Simulation summary

We ran harmonic transition-state theory on rev-vdW-DF2 on the elementary step AlH3Br* + * → AlH2Br* + H* on Mo(110) (remark: this method missed its lab check on barriers) and found that its 300 °C reverse rate constant per site at unit coverages, log10(k/s⁻¹) is 11.6. When the reaction Ru(dmbd)(CO)3* → Ru(dmbd)(CO)2* + CO* on Ru(0001) (dmbd: 2,3-dimethylbutadiene) is calculated with harmonic transition-state theory on optB88-vdW//rev-vdW-DF2 (remark: the same calculation in rev-vdW-DF2 missed its lab check on barriers), the 300 °C reverse rate constant per site at unit coverages, log10(k/s⁻¹) is 5.7 and the log10 of the reactive uptake coefficient per gas-surface collision at T = 300 °C is 0.0. We ran harmonic transition-state theory on r2SCAN+rVV10//rev-vdW-DF2 on the reaction of adsorbed Pt(CH3)2 with adsorbed H to give adsorbed Pt(CH3) and CH4 on silicon-terminated PtSi(011) (lattice constants b < a < c) (remark: the same calculation in rev-vdW-DF2 missed its lab check on barriers; a much lower path may exist) and found that its 300 °C reverse rate constant per site at unit coverages, log10(k/s⁻¹) is 2.3. When CH3CH(ads) → CH3(ads) + CH(ads) on Si-terminated t-MoSi2(112) is calculated with harmonic transition-state theory on RPBE//rev-vdW-DF2 (remark: the surface itself rearranges), the 300 °C reverse rate constant per site at unit coverages, log10(k/s⁻¹) is -10.1. When the reaction Al(C2H5)(EtCp)* → Al(C2H5)* + (EtCp)* on Al/Co-terminated CoAl(110) is calculated with harmonic transition-state theory on r2SCAN+rVV10//rev-vdW-DF2 (remark: the same calculation in rev-vdW-DF2 missed its lab check on barriers; the saddle has no imaginary mode on a rigid slab; the energy of spin polarization is rev-vdW-DF2's; the slab's lower magnetic state isn't used), the 300 °C reverse rate constant per site at unit coverages, log10(k/s⁻¹) is 8.5. When H–N bond scission in adsorbed NH to give adatoms on fluorine-precovered Rh(111) (13.9 F atoms/nm²) (cell cross-section 1.01 nm^2) is calculated with harmonic transition-state theory on RPBE//rev-vdW-DF2 (remark: an adsorbed atom has sunk below the surface), the 300 °C reverse rate constant per site at unit coverages, log10(k/s⁻¹) is 4.2. When the elementary step Al(CH3)I2* + * → Al(CH3)I* + I* on Cu(111) is calculated with harmonic transition-state theory on RPBE//rev-vdW-DF2 (remark: a bond is so stretched that an adsorbate may be little more than its pieces), the 300 °C reverse rate constant per site at unit coverages, log10(k/s⁻¹) is 11.6. We ran harmonic transition-state theory on rev-vdW-DF2 on the decomposition of chemisorbed or physisorbed AlCl2I to surface-bound AlClI and Cl on Al/Ni-terminated NiAl(110) (remark: this method missed its lab check on barriers) and found that its 300 °C reverse rate constant per site at unit coverages, log10(k/s⁻¹) is 10.7 and its log10 of the reactive uptake coefficient per gas-surface collision at T = 300 °C is 0.0. When the reaction [CH3][N]1[SiH]2[N]([CH3])[C]12[CH3]* → cyclo[C(CH3)(NCH3)N(CH3)SiH]* on Ir(111) is calculated with harmonic transition-state theory on rev-vdW-DF2 (remark: this method missed its lab check on barriers; a bond is so stretched that an adsorbate may be little more than its pieces; it probably has a faster way to split; further bonds break past the saddle), the log10 kb(300 °C) in s⁻¹, backward reaction is 12.9. When the reaction Al(CH3CH(CH2)CH3)2(CH2CHCH2)* → Al(CH3CH(CH2)CH3)2* + CH2CHCH2* on Al/Rh-terminated RhAl(110) is calculated with harmonic transition-state theory on optB88-vdW//rev-vdW-DF2 (remark: the same calculation in rev-vdW-DF2 missed its lab check on barriers; the barrier may be far too high, as the path may not begin at the reactant's lowest pose; the path may not begin at the reactant's pose; no saddle was found on the path), the 300 °C reverse rate constant per site at unit coverages, log10(k/s⁻¹) is 4.5 and the log10 of the reactive uptake coefficient per gas-surface collision at T = 300 °C is 0.0. We ran harmonic transition-state theory on RPBE//rev-vdW-DF2 on the surface reaction Al(CH3CH(CH2)CH3)I2(ads) → AlI2(ads) + CH3CH(CH2)CH3(ads) on the Al termination of Al3Ti(110) and found that its 300 °C reverse rate constant per site at unit coverages, log10(k/s⁻¹) is 8.1 and its log10 of the reactive uptake coefficient per gas-surface collision at T = 300 °C is -2.8. We ran harmonic transition-state theory on r2SCAN+rVV10//rev-vdW-DF2 on the reaction Ti(cyclo[CCHCHCHCH])Cl3* → TiCl3* + cyclo[CCHCHCHCH]* on Si-terminated C54-TiSi2(111) (remark: the same calculation in rev-vdW-DF2 missed its lab check on barriers; the surface itself rearranges) and found that its 300 °C reverse rate constant per site at unit coverages, log10(k/s⁻¹) is 6.3.